{"compound": "MgScSe2", "space_group": "P-3m1", "system": "neutral Se interstitial, 36-atom cell, from the pure elements", "method": "PBEsol", "E_form [eV]": 1.59}
{"compound": "(11-20)-oriented LaAlSi₂ surface", "space_group": "P-3m1", "system": "film 10.4 angstroms in thickness", "method": "HSE06", "calculated band gap [eV]": 0.00}
{"compound": "(1 1 0)-oriented SrLa₂ surface", "space_group": "I4/mmm", "system": "film 13.2 angstroms in thickness", "method": "r2SCAN", "average nearest-neighbor distance [Å]": 3.637, "film thickness t from the outermost nuclear positions [Å]": 11.49, "minimum distance between any two atoms [Å]": 3.449}
{"compound": "AgCu₈In₃", "space_group": "Cm", "system": "Vac_Cu⁰ defect (site 2 of 4), periodic cell with 36 atoms", "method": "HSE06", "electronic density of states near the Fermi level (within about 0.4 eV) [states/eV per atom]": 0.316}
{"compound": "(10-11)-oriented SrMg₂P₂O₈ surface", "space_group": "P-3", "system": "film 11.8 angstroms in thickness", "method": "r2SCAN", "surface energy σ [J/m2]": 0.54}
{"compound": "InAl₃As₃P", "space_group": "Pm", "method": "PBEsol", "bulk modulus K [GPa]": 71}
{"compound": "rhombohedral SnSb2Te4", "space_group": "R-3m", "system": "Sb-site Lu, 1 in every 8 substituted", "method": "rev-vdW-DF2", "calculated maximum bandgap in the neighbourhood of the Fermi energy [eV]": 0.557, "calculated energy gap between occupied and unoccupied states [eV]": 0.557}
{"compound": "B11 TiAu", "system": "Co_Ti defect, 1-in-16 replacement", "method": "BEEF-vdW", "remark": "doubtful: it includes the strain energy of another functional's geometry", "ΔE_sub [eV]": 1.42}